Computed values

Within HSE, the Lu_Hf-Ta_Hf complex in monoclinic hafnium oxide (P21/c) (lowest-energy configuration for each charge state) (remark: the supercell may bias an open shell's anisotropy; not checked against measurements) is found to have a lowest principal value of the elastic dipole (positive if it expands the crystal) (charge -1, Fermi level at the valence band top) of 1.9 eV, a middle principal value of the elastic dipole (positive if it expands the crystal) (charge -1, Fermi level at the valence band top) of 3.2 eV and a highest principal value of the elastic dipole (positive if it expands the crystal) (charge -1, Fermi level at the valence band top) of 7.4 eV. Within harmonic transition-state theory on RPBE//rev-vdW-DF2, SiCl2I(ads) → SiClI(ads) + Cl(ads) on tetragonal MoSi2(110) (Mo/Si termination) is found to have a log10 of the backward rate constant in s⁻¹ (300 °C, per site at unit coverages) of 10.6. Within rev-vdW-DF2, IrCl(CO)3(a) → IrCl(CO)2(a) + CO(a) on Ir(111) precovered with 3.9 × 10¹⁴ C2H5/cm² (slab area 1.03 × 10⁻¹⁴ cm² per cell) (remark: this method missed its lab check on clean surfaces' barriers; the layer rearranges into a higher form than its reference, and a lower one may exist) is found to have an energy of the transition state relative to the gas-phase reactant of -2.32 eV and an energy of the transition state less that on the clean surface, both relative to the gas of 0.99 eV. Within HSE, a Ga dangling bond (backed by three As) with added OH near the interface of HfO2 on GaAs(110) (0.9 Å into the GaAs from interface 2, the lower (110) face of GaAs against HfO2) (remark: one site in one model; the passivant also bonds to other atoms) is found to have a net spin moment (charge state 0) of 0.00 μB. Be migration by the interstitial mechanism in Ta (P42/mnm) was studied in optB86b-vdW on r2SCAN geometries (remark: not checked against measurements), where its solution energy at the highest saddle (against bulk Be) equals 2.30 eV. Within r²SCAN, the As_Ga-Be_Ga complex in zincblende gallium arsenide (lowest-energy configuration for each charge state) is found to have a relaxation volume (charge -1, Fermi level at the valence band top) of -1.7 Å³, a relaxation volume (charge -1, Fermi level at the conduction band bottom) of -19.5 Å³, a slope of the formation energy with tensile biaxial strain in the (001) plane (charge -1, Fermi level at the valence band top, minimum over orientations) of 7 meV/%, a slope of the formation energy with tensile biaxial strain in the (001) plane (charge -1, Fermi level at the valence band top, maximum over orientations) of 10 meV/%, a slope of the formation energy with tensile strain under uniaxial stress along [110] (charge -1, Fermi level at the valence band top, minimum over orientations) of -4 meV/% and a slope of the formation energy with tensile strain under uniaxial stress along [110] (charge -1, Fermi level at the valence band top, maximum over orientations) of 14 meV/%. Within r²SCAN, an O atom (neighbours Zn at 1.94 Å (which has 3 O), Zn at 1.97 Å (4 O), Zn at 2.04 Å (4 O), In at 2.14 Å (5 O); 2.63 Å from the defect) at interstitial H (charge -1; as H on metal; nearest metals Zn at 1.6 Å, Zn at 1.6 Å, Zn at 2.6 Å, Zn at 2.7 Å and Zn at 2.9 Å) in amorphous InZnO_x (In/Zn = 1/5) (remark: not checked against measurements; a learned potential made the glass; the structure isn't a minimum in HSE06; usually not the lowest form at this charge; includes a lasting rearrangement of the glass; without the cell's charged background, about 0.2 eV higher per unit of positive charge; with the core hole its sign may differ) is found to have an initial-state O 1s binding-energy shift (relative to its element's mean in the defect-free film) of -0.06 eV and an initial-state O 1s binding-energy shift (relative to the same atom without the defect) of -0.28 eV. an antiparallel bilayer of GaSe-type AlSe on PtSe2 with its upper layer shifted 1/6 of the cell's long diagonal from AbC CbbC stacking (stacking letters from the bottom up, uppercase anions and lowercase cations, common strained lattice, AbC AccA at a shift of 1/3) was studied in r2SCAN+rVV10 (remark: not checked against measurements), where its energy relative to AbC AccA stacking equals 45.82 meV per unit cell, its interlayer spacing between the facing atomic planes equals 3.622 Å and its electrostatic potential step (vacuum above minus below) equals 134.4 mV. The etch step (*O)SiF3 + HCl(g) → *OH + SiClF3(g) (HCl breaking the last Si-O back bond; once the site has reacted with 2 HF) on amorphous SiO2 with 1.4 free OH per nm² (at the Si that starts bonded to F at 1.56, F at 1.57, F at 1.58 and O at 1.59 Å, whose 1.59 Å bond breaks, 1.45 nm² cell) was studied in transition-state theory on HSE06-D3(BJ)//r2SCAN+rVV10 (remark: r2SCAN+rVV10 missed its lab check on barriers; one patch of a glass that a learned potential made; one site of one small amorphous model; the surface is metastable, as it has a lower form), where its log10 of the rate of crossing the barrier in s⁻¹ (from the gas at 1 Torr, per free site, 25 °C) equals -15.9, its log10 of the rate of crossing the barrier in s⁻¹ (from the gas at 1 Torr, per free site, 250 °C) equals -8.3, its log10 of the rate of crossing the barrier in s⁻¹ (from the gas at 1 Torr, per free site, 600 °C) equals -4.1, its log10 of the rate constant of crossing the barrier in s⁻¹ (from the adsorbed state, 25 °C) equals -10.0 and its log10 of the rate constant of crossing the barrier in s⁻¹ (from the adsorbed state, 250 °C) equals -1.0. Within r2SCAN+rVV10//rev-vdW-DF2, the elementary step CNH2* → CNH* + H* at the Co/Si-terminated (110) surface of CoSi2 (remark: not checked against measurements) is found to have a reaction energy (each species adsorbed separately) of 0.21 eV. The reaction Ge-Ge + H2 → Ge-H + H-Ge of one molecule with one Ge-Ge bond in amorphous GeSe (at one 2.52 Å bond picked as typical, with the attacked Ge bonded to 4 Ge, and the leaving Ge to 2 Se and 2 Ge at angles of 85°, 114° and 120° to the bond, at the transition state) was studied in r2SCAN+rVV10 (remark: a learned potential made the glass; other bonds change too; the highest of 3 saddles), where its Bader charge of the attacked Ge equals 0.25 e, its Bader charge of the leaving Ge equals 0.55 e, its Bader charge of the molecule's attacking H equals 0.02 e and its Bader charge of the transferred H equals -0.13 e. Within rev-vdW-DF2, the reaction Ru(CH3CH)Cp(CO)2* → RuCp(CO)2* + CH3CH* on Ru(10-11) (remark: this method missed its lab check; an adsorbate's ring lies on the surface, and has nearly left its metal; a lower path, on which other bonds change too, may exist) is found to have an activation barrier from the adsorbed reactant of 0.23 eV. Within RPBE on r2SCAN geometries, Mn_Ti in titanium monosilicide (TiSi) (Pnma) (rich limits from the elemental reference phases or the onset of spontaneous vacancy formation, neglecting secondary compound phases) (remark: not checked against measurements) is found to have a solution energy (Ti-rich, Mn from bulk Mn) of 1.61 eV and a solution energy (Si-rich, Mn from bulk Mn) of 0.13 eV. Within HSE, C on Ga's site with added H near the interface of Al2O3 on GaN(0001) (at a depth of 3.3 Å in GaN, measured from interface 1 between its Ga face (0001) and Al2O3) (remark: one site in one model; the passivant doesn't stay bonded at the defect; not checked against measurements) is found to have a binding energy (positive if bound) relative to a free H atom (charge +2 before and after) of 4.43 eV, a binding energy (positive if bound) relative to a free H atom (charge +1 before and after) of 2.65 eV and a binding energy (positive if bound) relative to a free H atom (Fermi level at mid-gap of GaN) of 3.25 eV. A Si atom (bonded to C and 3 Cl) of intact adsorbed Si(nPr)Cl3 on bare W(110) (coverage 0.88 per nm²) was studied in r2SCAN+rVV10 (remark: at best metastable, as a reacted form is lower), where its bond length Si-C equals 1.84 Å, its shortest bond length Si-Cl equals 2.04 Å, its longest bond length Si-Cl equals 2.08 Å and its height above the adsorbate-free surface's top heavy atom equals 3.7 Å. Within r2SCAN-D4//ωB97X-D3(BJ), the exit-channel complex of the gas-phase GeCl4 + Ga(CH3)3 → GeCl3CH3 + Ga(CH3)2Cl ligand exchange (singlet state) (remark: not checked against measurements) is found to have an enthalpy at 298 K relative to the separated reactants of -132.3 kJ/mol. the reaction Ni(Me-amd)* → Ni* + Me-amd* on Al-terminated NiAl(100) (Me-amd: N,N'-dimethylacetamidinate) was studied in r2SCAN+rVV10//rev-vdW-DF2 (remark: the same calculation in rev-vdW-DF2 missed its lab check; an earlier saddle may be higher), where its activation barrier from the adsorbed reactant equals 0.59 eV. The Ge_Ga-N_O complex in β-gallium oxide (charge +1, spin 1/2, on the Ga site with 4 O at a mean 1.84 Å and the O site with 3 Ga at a mean 1.87 Å, about C1 symmetry, nucleus: O with 3 Ga at 1.84 to 1.94 Å, 2.93 Å from the atom with the most spin) was studied in HSE, where its isotropic ¹⁷O hyperfine coupling a equals -4.54 MHz, its axial ¹⁷O hyperfine coupling b (A∥ = a + 2b) equals -4.91 MHz, its quadrupole coupling eQVzz/h of ¹⁷O equals 6.16 MHz, its field-gradient asymmetry η equals 0.10, its net spin on the atom (in its Voronoi cell) equals 0.026 electrons and its net s spin on the atom (in its PAW sphere) equals 0.001 electrons. Within rev-vdW-DF2, interstitial Si inside the layer in free-standing monolayer WSi2N4 (remark: the same atoms are lower as another defect; not checked against measurements) is found to have a formation energy when neutral (from diamond-structure Si) of 8.54 eV. Within r²SCAN, heavily doped AlSb (F-43m) with 1.56% substitution of Al by Ge ([Ge] = 2.7×10²⁰ cm⁻³) (periodic impurity array (q = 0), undoped r2SCAN+rVV10 latt. params., w/o SOC) (remark: not checked against measurements) is found to have a computed change in the band gap on doping (between the host-like band edges) of 0.017 eV. Within r²SCAN, W substituting for Ti at the coincidence interface of C54 TiSi2(001) with Ru(0001) (one solute atom per 0.79 nm², matched at 1:3 surface cells, rotated by 29.9°, Ru strained by 2% and 1.4%, with a the shortest axis and c the longest) (remark: not checked against measurements; an idealized interface, with no sites tried inside the Ru; the conductor would break within itself first) is found to have a free-surface segregation energy from a substitutional site in bulk TiSi2 (negative if bound) (solute on the TiSi2 fracture surface) of 0.12 eV. Within r2SCAN+rVV10 on r2SCAN geometries, interstitially incorporated Ru in amorphous As2Se3 (defect charge -1, EF at mid-gap, mean over cells (lowest-energy site in each)) (remark: not checked against measurements; a learned potential made the glass; the guest binds to a flaw of the glass in some cells) is found to have a solution energy (against bulk Ru) of -0.28 eV and a solution energy (against a free Ru atom) of -6.95 eV. Within HSE06 on r2SCAN+rVV10 geometries, zinc blende AlN with B on 12.5% of the cation sites and Gd on 12.5% of the cation sites (stress-free, one quasi-random Al36B6Gd6N48 cell) (remark: not checked against measurements) is found to have an energy relative to the wurtzite phase of 48.6 meV per formula unit. The Mg_Zr-Sc_Zr complex in monoclinic zirconia (net charge -1 e) was studied in r²SCAN (remark: such values missed their lab check), where its initial-state O 1s binding-energy shift from the perfect crystal (one atom 1.2 Å from the defect's centre) equals -0.65 eV, its initial-state O 1s binding-energy shift from the perfect crystal (one atom 1.8 Å from the defect's centre) equals 1.71 eV, its initial-state O 1s binding-energy shift from the perfect crystal (one atom 2.4 Å from the defect's centre) equals -0.39 eV, its initial-state O 1s binding-energy shift from the perfect crystal (one atom 2.7 Å from the defect's centre) equals -0.58 eV, its initial-state O 1s binding-energy shift from the perfect crystal (one atom 2.9 Å from the defect's centre) equals -0.30 eV and its initial-state O 1s binding-energy shift from the perfect crystal (one atom 3.0 Å from the defect's centre) equals -0.52 eV. Within r²SCAN, carbon hopping between interstitial positions in sinoite (disilicon dinitride oxide) (path: the lowest for long-range travel, charge 0) (remark: not checked against measurements) is found to have a migration barrier of 3.49 eV. One impact of a neutral 25 eV C atom on pristine Si(100) in the p(2×2) asymmetric-dimer structure (launched straight down at a 0 K slab, toward a spot 0.1 Å from the highest Si atom, on a line 0.10 Å from a top Si and 1.82 Å from another Si 1.4 Å below the top, depths counted down from the highest host atom, negative values lying above it) was studied in r2SCAN molecular dynamics (remark: one trajectory, not a mean), where its kinetic energy of the projectile (at 0.4 fs) equals 25.29 eV, its kinetic energy of the projectile (at 3.6 fs) equals 25.81 eV, its kinetic energy of the projectile (at 6.6 fs) equals 26.98 eV, its kinetic energy of the projectile (at 9.6 fs) equals 26.97 eV, its kinetic energy of the projectile (at 13.2 fs) equals 3.66 eV and its kinetic energy of the projectile (at 15.1 fs) equals 1.91 eV. Within r2SCAN+rVV10, the reaction CH3* + H* → CH4(g) (recombinative desorption) at a threefold atom at the trench's edge and the dimer atom that it bears (In-CH3 and As-H) on otherwise clean InAs(001)-β2(2×4) (2.96 nm² cell) is found to have a zero-point correction to the activation barrier of -0.09 eV and a zero-point correction to the reaction energy (to the separated products) of 0.04 eV. The reaction YI2* + F* + SiI4(g) → YI3* + SiFI3(g) at a top Y atom (originally bonded to 8 F) on YF3(010) (1.66 nm² cell) was studied in r2SCAN+rVV10 (remark: not checked against measurements), where its reaction energy of the ligand's uptake equals -0.32 eV. Within DD-PBE0 on HSE06 geometries, Mg on Al's site next to N on O's site in α-Al2O3 (R-3c) (charge +1, spin 1/2, about C1 symmetry, nucleus: Al with 5 O at 1.85 to 1.97 Å and 1 N at 1.93 Å, 1.93 Å from the atom with the most spin) is found to have a quadrupole coupling eQVzz/h of ²⁷Al of -5.19 MHz and a net spin on the atom (in its Voronoi cell) of -0.004 electrons. Within detailed balance with unit sticking on RPBE//rev-vdW-DF2, AlH2Cl on η2-CuAl(001), Al/Cu termination, axes chosen so that b < c < a (remark: the same calculation in rev-vdW-DF2 missed its lab check on binding energies) is found to have a log10 of the desorption rate constant in s⁻¹ (200 °C) of 0.4, a log10 of the desorption rate constant in s⁻¹ (300 °C) of 3.2 and a log10 of the desorption rate constant in s⁻¹ (400 °C) of 5.2. the Si–H bond-breaking reaction of Si(SiH3)(SnH3)(OH)–H, a cluster model for SiGeSn, with HF2⁻(aq) (3 additional explicit H₂O, etchant at 1 mol L⁻¹, associative reaction path) was studied in r2SCAN-D4/SMD//B3LYP-D4 (remark: this method missed its lab check), where its Gibbs energy of the reactant complex relative to the separated reactants (25 °C) equals 11.2 kJ/mol, its Gibbs energy of the first transition state relative to the separated reactants (Si-F forms, 25 °C) equals 51.3 kJ/mol, its Gibbs energy of the intermediate relative to the separated reactants (adduct, 25 °C) equals 16.5 kJ/mol, its Gibbs energy of the second transition state relative to the separated reactants (Si-H breaks and H transfer, 25 °C) equals 38.5 kJ/mol and its Gibbs energy of the product complex relative to the separated reactants (25 °C) equals -66.9 kJ/mol. a vacant O site near the interface of orthorhombic-phase HfO2(100) on amorphous SiO2 (site bonded to 2 Hf and 1 Si, 0.3 Å on the orthorhombic HfO2 side of interface 2) was studied in HSE (remark: one site in one model; this method missed its lab check), where its isotropic Hf-177 hyperfine coupling of the atom with the most spin (charge state -1) equals -5.6 MHz.